First-principles data

According to PBE+D3(BJ), a neutral S-on-Se antisite (site 4 of 4) in WSSe (P3m1) (36-atom cell, from the pure elements) has a defect formation enthalpy ΔH_f of -0.65 eV.
At the DFT-PBE level, a w-indium nitride(11-20) slab (5.4 Å slab) shows a surface formation energy of 1.30 J/m².
According to DFT-PBEsol, a neutral Na vacancy (site 1 of 2) in Na3Ag2Cl5 (Immm) (30-atom cell) has a mean outward relaxation of the nearest neighbours around the defect of 0.110 Å and a largest displacement magnitude among host-lattice atoms of 0.218 Å.
According to DFT-PBEsol, a neutral vacancy on the O sublattice (site 2 of 2) in rhombohedral AlGaO₃ (R32) (40 atoms per supercell) has a mean outward relaxation of the nearest neighbours around the defect of -0.097 Å and a largest displacement magnitude among host-lattice atoms of 0.330 Å.
According to DFT (LDA), a neutral vacancy on the Bi sublattice (site 3 of 3) in nevskite (bismuth monoselenide) (supercell of 36 atoms, under bismuth-rich conditions) (remark: doubtful: it includes the strain energy of another functional's geometry) has a defect formation enthalpy ΔH_f of 2.45 eV.
According to revPBE, an orthorhombic PdPtSi₂(100) slab (Pmn2₁) (7.2 Å slab) has a N(E) within ~0.2 eV of E_F of 0.405 states/eV per atom.
According to vdW-DF-C09, a rock-salt titanium carbide(001) slab (10.7 Å slab) has a N(E) within ~0.2 eV of E_F of 0.158 states/eV per atom.
According to DFT-PBE, a freestanding sheet of monoclinic ordered ZrSe₁.₅Te₀.₅ (Cm) (1 monolayer) has a work function φ of 4.96 eV.
At the PET-MAD-S 1.6 (machine-learned potential) level, cubic ordered CdSe₀.₇₅S₀.₂₅ (P-43m) shows a V/N of 27.9 A^3/atom.
According to optB86b-vdW, CsCl-type ScCu has a N(E) within ~0.2 eV of E_F of 0.697 states/eV per atom and an average Fermi velocity of 4.781 10⁵ m/s.
According to DFT-PBEsol, 2H-gallium arsenide has a formation energy from the elements of -0.30 eV atom⁻¹. Measurements on GaAs (F-43m) find a formation enthalpy of -17 kcal/mol (298 K).
According to DFT-PBE, monoclinic aluminum niobate has a formation energy from the elements of -2.89 eV atom⁻¹.